{"formula": "an O vacancy in amorphous In-Zn oxide (In:Zn = 1:1)", "case": "162-atom sample no. 3", "xc": "r2SCAN + transition-state theory", "remark": "a learned potential made the glass; not checked against measurements; corrected for the glass's own relaxation", "common logarithm of the defect's diffusion coefficient in cm² s⁻¹, charge state +2, 100 °C": -15.5, "common logarithm of the defect's diffusion coefficient in cm² s⁻¹, charge state +2, 200 °C": -12.7, "common logarithm of the defect's diffusion coefficient in cm² s⁻¹, charge state +2, 300 °C": -10.8}
{"formula": "H interstitial in an amorphous In-Ga mixed oxide (In:Ga = 1:1 by moles of metal)", "case": "mean value over samples", "xc": "DD-PBE0 + transition-state theory with r2SCAN prefactors", "remark": "a learned potential made the glass; the activation energy is too high, to judge by measurements", "common logarithm of the defect's diffusion coefficient in cm² s⁻¹, charge state +1, 100 °C": -20.0, "common logarithm of the defect's diffusion coefficient in cm² s⁻¹, charge state +1, 200 °C": -15.9}
{"formula": "interstitial hydrogen in amorphous indium gallium zinc oxide (In:Ga:Zn = 5:1:3)", "case": "structure 4, 168 atoms per cell", "xc": "r2SCAN + transition-state theory", "remark": "a learned potential made the glass; the activation energy is too high, to judge by measurements", "common logarithm of the defect's diffusion coefficient in cm² s⁻¹, charge state +1, 100 °C": -17.3, "common logarithm of the defect's diffusion coefficient in cm² s⁻¹, charge state +1, 200 °C": -14.4, "common logarithm of the defect's diffusion coefficient in cm² s⁻¹, charge state +1, 300 °C": -12.4, "common logarithm of the defect's diffusion coefficient in cm² s⁻¹, charge state +1, 400 °C": -11.1}
{"formula": "an O vacancy in amorphous In-Ga-Zn oxide (In:Ga:Zn = 2:1:2)", "case": "161-atom sample no. 1", "xc": "HSE06 (relaxed in HSE06) + transition-state theory with r2SCAN prefactors", "remark": "a learned potential made the glass; not checked against measurements; corrected for the glass's own relaxation", "common logarithm of the defect's diffusion coefficient in cm² s⁻¹, charge state +2, 100 °C": -20.7, "common logarithm of the defect's diffusion coefficient in cm² s⁻¹, charge state +2, 200 °C": -16.2, "common logarithm of the defect's diffusion coefficient in cm² s⁻¹, charge state +2, 300 °C": -13.4}